* chlorine-passivated Si(100)-2×1 surface with a single Cl on every dimer atom: HSE06 ΔSCF on r2SCAN+rVV10 geometries Si 2p3/2 binding energy (interior line, about 6 Å deep, referenced to the vacuum level, calibrated to one measured line) 105.07 eV
* amorphous SiO2 surface with OH at an areal density of 4.1 nm⁻², Si atom (in ClSi; bonded to Cl, and to 3 O of the surface) of the adsorbed product of the step O-H* + (O)2SiCl2* → (O)3SiCl* + HCl (earlier: SiCl4 binds at O-H and loses Cl as HCl, then the grafted group loses Cl as HCl to another O-H), coverage 0.69 per nm²: r2SCAN ΔSCF on r2SCAN+rVV10 geometries (remark: its lab check passed, but had no case like this; one small patch, and a learned potential made the glass; the surface is metastable, as it has a lower form; the product may have lower forms) Si 2p3/2 binding energy (referenced to the vacuum level of the adsorbate-free surface, calibrated to one measured line) 109.19 eV, ΔEB(Si 2p3/2) relative to the substrate line 0.33 eV, initial-state Si 2p3/2 chemical shift referenced to the substrate signal 0.35 eV, final-state component of the Si 2p3/2 CLS (referenced to the substrate line) -0.02 eV